{"formula": "amorphous SiO2 with a surface OH concentration of 4.1 × 10¹⁴ cm⁻²", "case": "etch step (*O)3Si(OH) + HF(g) + H2O(g) → (*O)2SiF(OH) + *OH + H2O(g) (HF breaking the Si-O back bond, with H2O as the proton's relay), 1.45 nm² cell, Si site starting with 1.60, 1.63, 1.64 and 1.64 Å bonds to O", "xc": "rev-vdW-DF2//r2SCAN+rVV10", "remark": "r2SCAN+rVV10 missed its lab check on barriers; a higher saddle may lie on the way; one patch of a glass that a learned potential made; one site of one small amorphous model; the surface is metastable, as it has a lower form", "activation energy from the adsorbed state [eV]": 1.10, "ETS relative to the separated reactants [eV]": -0.25, "transition-state energy relative to the adsorbed products [eV]": 0.32}